Computed values

Compound & Space group & Method & Result \\
\hline
tetragonal W5Ge3 & No. 140 & r²SCAN & E_form 0.4 eV/atom \\
hexagonal Zr3Ti2Ge3 & No. 193 & r2SCAN+rVV10 & bulk modulus B 137 GPa \\
orthorhombic SrIrIn4 & No. 51 & r²SCAN & theoretical density 8.45 g/cm^3; energy relative to competing phases -23 meV/atom; cohesive energy (E_coh) 3.56 eV/atom; density of states at the Fermi level 0.23 per eV per atom \\
orthorhombic ZnTiN2 & No. 33 & r²SCAN & bulk modulus B 171 GPa \\